Simulation summary

TiPdNiAl [F$\bar{4}$3m], neutral titanium vacancy, 32-atom cell by DFT (PBEsol) -> DOS near E$_F$ (about ±0.4 eV) 0.684 states/eV per atom
Hf$_3$ZrIr$_4$Sb$_4$ [P$\bar{4}$2m] by DFT-LDA -> DOS near E$_F$ (about ±0.4 eV) 0.323 states/eV per atom, energy relative to the composition-weighted average of HfIrSb and ZrIrSb in their P$\bar{4}$2m forms 13.62 meV per atom
SnSi$_2$Ge$_3$ [Pm], neutral oxygen in an interstitial position, 24-atom cell by AM05 -> calculated occupied-unoccupied gap 0.000 eV
Sn$_2$PtS$_6$ [R$\bar{3}$] by DFT-LDA -> calculated E$_g$^dir 1.753 eV
Pd$_8$AgZn$_2$ [C2/m], neutral hydrogen in an interstitial position, 33-atom cell, from the pure elements by WC (remark: doubtful: it includes the strain energy of another functional's geometry) -> E$_f$ -0.42 eV
Cs$_2$TcBr$_6$, thin film exposing the (110) face, about 11 Å thick (on the ordered crystal's own axes) by DFT (r2SCAN) -> DOS near E$_F$ (about ±0.2 eV) 1.533 states/eV per atom
Hf3CrAl2C2 [P3m1], neutral N interstitial, 32-atom cell, from the pure elements by optB88-vdW (remark: doubtful: it includes the strain energy of another functional's geometry) -> E$_f$ -2.44 eV
Sr$_5$InGa$_5$ [P$\bar{6}$m2], neutral strontium self-interstitial, 33-atom cell by DFT (r2SCAN) -> largest displacement magnitude among host-lattice atoms 1.467 Å